Computed values

crystal, space group, system, theory, result
β-C2O4Rb2, -, free carriers (electrons), r2SCAN+SOC, Seebeck coefficient α for a doping density of 1e+18/cm³ at 600 K -652 μV K⁻¹; Seebeck coefficient α for a doping density of 1e+19/cm³ at 600 K -454 μV K⁻¹; Seebeck coefficient α for a doping density of 1e+20/cm³ at 600 K -261 μV K⁻¹; Seebeck coefficient α for a doping density of 1e+21/cm³ at 600 K -102 μV K⁻¹
Cu2ZnGeSe2S2, Pmn21, electrons, HSE06+SOC, maximum power factor per unit relaxation time (PF/τ) at 300 K 6.3 ×10¹⁰ W/(m K² s); maximum power factor per unit relaxation time (PF/τ) at 600 K 19 ×10¹⁰ W/(m K² s); maximum power factor per unit relaxation time (PF/τ) at 900 K 32 ×10¹⁰ W/(m K² s)
BaMg2P2, P-3m1, holes, HSE06+SOC, maximum power factor divided by relaxation time at 300 K with a Seebeck coefficient magnitude of at least 100 μV/K 15 ×10¹⁰ W/(m K² s)
La6BO6N3, Cmcm, holes, HSE06+SOC, maximum power factor per unit relaxation time (PF/τ) at 300 K 9.0 ×10¹⁰ W/(m K² s); maximum power factor per unit relaxation time (PF/τ) at 600 K 12 ×10¹⁰ W/(m K² s); maximum power factor per unit relaxation time (PF/τ) at 900 K 14 ×10¹⁰ W/(m K² s)